We ran PBEsol on YCuS<sub>2</sub>(100) (Pnma) (13.3-Å-thick slab) and found that its electron affinity is 3.83 eV.
We ran HSE06 on the (11-20) surface of PbAl2ZrO6 (P-3m1) (3.4 Å film) and found that its electron affinity is 1.96 eV.
When GdZnPO (R-3m) is calculated with r2SCAN, the volume is 16.8 Å³ per atom.
When V<sub>6</sub>Au(10-10) (R-3) (9.7-Å-thick slab) is calculated with r²SCAN+D3(BJ)-ATM+SOC (remark: doubtful: it includes the strain energy of another functional's geometry), the surface energy is 2.82 J/m².
When the (10-10) surface of SrAgCu2Sb2 (P-3m1) (11.4 Å film) is calculated with WC, the theoretical band gap is 0.00 eV.
We ran HSE06 on a neutral Ga-on-In antisite (site 1 of 2) in In2Ga2Al3Sb7 (P1) (28-atom cell) and found that its theoretical widest gap near the Fermi level is 1.053 eV and its theoretical gap between filled and empty levels is 1.053 eV.
We ran r2SCAN on Pd<sub>3</sub>Au<sub>2</sub>In<sub>2</sub>Sn(11-20) (R3m) (6.6-Å-thick slab) (remark: doubtful: it includes the strain energy of another functional's geometry) and found that its surface energy is 0.90 J/m².
When Rh<sub>5</sub>AgIn<sub>4</sub> (P4/mmm) is calculated with PET-MAD-S 1.6 (machine-learned potential), the bulk modulus is 147 GPa.
We ran HSE06 on TiRu<sub>3</sub>RhAl<sub>3</sub>(110) (P4mm) (8.5-Å-thick slab) and found that its density of states within about 0.2 eV of the Fermi level is 0.360 states/eV per atom.
We ran HSE06+D3 on a sheet of InSiS3 (P-31m) (2 layers) and found that its electron affinity is 4.20 eV.
When a neutral Zn vacancy in Ba2Zn2AsSbF2 (P4mm) (32-atom cell) is calculated with PBEsol, the theoretical gap between filled and empty levels is 0.000 eV.
When germanium-site iron in Ti<sub>5</sub>Ge<sub>3</sub> (P6<sub>3</sub>/mcm) (substitution level 1/12) is calculated with PBEsol, the substitution energy is 2.05 eV.
When Ca<sub>3</sub>Mg<sub>2</sub>Al(110) (P4/mmm) (5.4-Å-thick slab) is calculated with PBEsol, the density of states within about 0.2 eV of the Fermi level is 1.060 states/eV per atom.
When Sc<sub>3</sub>GeN (P4/mbm) is calculated with r2SCAN, the formation energy is -1.32 eV per atom.
We ran r2SCAN on AgCu4 (C2/m) and found that its lattice constant a is 8.254 Å, its lattice constant b is 3.696 Å and its lattice constant c is 5.846 Å.
When the (11-20) surface of Ti2FeCoSb2 (R3m) (6.2 Å film) is calculated with r2SCAN (remark: doubtful), the largest spin moment on one atom is 2.740 μB.
We ran SOGGA on TiCo<sub>6</sub>Al<sub>5</sub>(010) (Cmmm) (18.1-Å-thick slab) and found that its density of states within about 0.2 eV of the Fermi level is 0.584 states/eV per atom.
We ran PBEsol on a (100)-oriented surface of TlAsSe3 (#4) (19.1 Å thick) and found that its mean distance to the nearest neighbour is 2.519 Å, its distance between the film's outermost nuclei is 18.06 Å and its shortest distance between two atoms is 2.319 Å.
When a neutral molybdenum monovacancy (site 1 of 2) in WMo<sub>2</sub>AlN<sub>4</sub> (P3m1) (32-atom supercell) is calculated with r²SCAN+SOC, the density of states within about 0.4 eV of the Fermi level is 0.401 states/eV per atom.
When a slab cut parallel to the (001) plane of Sr<sub>2</sub>SbBr (approximately 10 Å thick, {100} in cubic notation, with bismuth replacing the outermost antimony) is calculated with HISS, the theoretical smallest direct gap is 1.728 eV.
We ran HSE06 on niobium-site titanium in Nb<sub>6</sub>MoRu (Pm-3) (substitution level 1/24) and found that its density of states within about 0.4 eV of the Fermi level is 0.776 states/eV per atom.
When the neutral hydrogen interstitial in Pd<sub>12</sub>In<sub>3</sub>Sb (P4/mmm) (32-atom supercell, elemental reference states) is calculated with r²SCAN+SOC, the formation energy is -0.28 eV.
When arsenic-site selenium in SrAsH (P2<sub>1</sub>/m) (substitution level 1/16) is calculated with r2SCAN, the lattice constant a is 4.370 Å, the lattice constant b is 4.765 Å, the lattice constant c is 6.462 Å, the mean distance from the doped site to its nearest neighbour is 1.515 Å and the change in volume per atom is -0.688 %.
When ZrNb<sub>3</sub>C<sub>4</sub> (R-3m) is calculated with r2SCAN, the lattice constant a is 3.205 Å and the lattice constant c is 31.44 Å.